Computed values

Calculations on a T-phase (P42/nmc) HfO2 (100) film with 8 layers of metal ions and vacuum on both sides (indexed with a = 3.6 Å, b = 3.6 Å, c = 5.2 Å, coverage of 4 H2O per 37 Å² on each surface) with LDA on r2SCAN+rVV10 geometries (remark: not checked against measurements) yield an E_rel of the parent crystal (reference: bulk monoclinic P21/c) of 114.6 meV per cation. With r2SCAN on r2SCAN+rVV10 geometries, we obtain for a T-phase (P42/nmc) Hf0.5Zr0.5O2 (110) film with 6 layers of metal ions and vacuum on both sides (hkl relative to a 3.6 Å × 3.6 Å × 5.2 Å cell, alternating Hf and Zr cation planes, each surface covered with 1 HF per 26 Å² cell) (remark: not checked against measurements) an E_rel of the parent crystal (reference: bulk monoclinic P21/c) of 114.1 meV per cation.